Calculated properties

crystal  space group  method  result
LaAuZn₂  Cmcm, orthorhombic  r2SCAN  shear modulus 26.3 GPa; elastic modulus (E) 71.4 GPa; Poisson's ratio 0.35; theoretical density 9.43 g/cm^3; bulk modulus (K) 80.7 GPa; A^U 0.99
RbGeBr₃  R3m, rhombohedral  r²SCAN + SOC  valence-band spin-splitting energy 4 meV; valence-band spin-splitting coefficient α 0.43 eV Å; conduction-band split-off energy 0.16 eV; conduction-band spin splitting 0.00 meV
Mg₃MnO₄  Pm-3m, cubic  r²SCAN+U  formation energy -2.75 eV atom⁻¹
Ti₃SiN₄  Pm-3m, cubic  r2SCAN  CIELAB lightness 85; a* 3; CIELAB b* (+ yellow, − blue) 21; C*_ab 21
Pb₄Te₃I₂  C2/m, monoclinic  r²SCAN+rVV10  average net Bader charge per Pb atom 0.82 e; average net Bader charge per Te atom -0.74 e; average net Bader charge per I atom -0.53 e
Pd₄Cu₅Ge  P-1, triclinic  r2SCAN  worst-axis resistivity scaling figure of merit ρ_0 × λ 19.4 ×10⁻¹⁶ Ω m²
LiPuO3  Pnma  r2SCAN  valence band effective density of states N_v at 300 K 5.4e+19 cm^-3; VB1–VB2 splitting in the spin channel of the VBM 0.11 eV; absolute VBM↑–VBM↓ separation 1.40 eV
C₁₀H₇Br₅O  P-1, triclinic  r²SCAN+rVV10  energy above hull (E_hull) 225 meV/atom; crystal binding energy relative to isolated atoms 4.56 eV atom⁻¹; theoretical density 2.78 g/cm^3
NiRh₄CuIn₂  P4/mmm, tetragonal  r2SCAN  magnetisation μ_0M 0.26 T; spin polarization at E_F -24 %
AuSbF₆  Fm-3m, cubic  r²SCAN shifted to the HSE06 gap + SOC  long-wavelength index of refraction 1.55; clamped-ion dielectric permittivity ε(∞) 2.39; optical constant n at 589 nm 1.65; direct absorption onset at α = 1 μm⁻¹ 1.87 eV; computed E_onset − E_g 0.15 eV; direct absorption onset at α = 10 μm⁻¹ 4.41 eV
Ba₃Sc₂PuO₉  P-3m1, trigonal  r2SCAN  magnetic moment 0.13 μ_B/atom
NaAmO₂(CO₃)  P6₃/mmc, hexagonal  HSE06  computed E_g (direct) 2.45 eV
C₃H₉Li₂NO₇S  P-1, triclinic  r²SCAN+rVV10  C44 13.1 GPa; C55 13.1 GPa; C66 11.1 GPa; C14 6.8 GPa; C15 1.8 GPa; C16 4.4 GPa
V₁₄MoAl  P4/mmm, tetragonal  r2SCAN  volume per atom 13.5 Å^3/atom
Ba₂YSnO₆  Fm-3m, cubic  r2SCAN  imaginary part of the interband dielectric function at 3 eV 0.35; imaginary part of the interband dielectric function at 5 eV 0.00
NpSe₃  P2₁/m, monoclinic  r²SCAN+rVV10  magnitude of the spin contribution to the neptunium magnetic moment in the presence of SOC 2.91 μ_B